compound  symmetry  system  method  remark  result
ytterbium platinum boride YbPt2B  No. 180  (11-20) slab, 8.9 Å slab  v2-sregTM  -  electron work function 4.04 eV
magnesium cadmium mercury selenide Mg2CdHgSe4  No. 121  antimony dopant on a magnesium site, with 25% antimony  HSE06 hybrid DFT  -  calculated ε(lowest unoccupied) − ε(highest occupied) 0.000 eV
Ta5Sb4  I4/m  -  HSEsol  -  electronic density of states near the Fermi level (within about 0.4 eV) 0.315 states/eV per atom
Ti8C4N3O  No. 166  neutral titanium vacancy (next to 3 C, 2 N and 1 O), 32-site supercell, all Δμ = 0 relative to the elemental phases  OFR2  doubtful: it includes the strain energy of another functional's geometry  formation energy 4.94 eV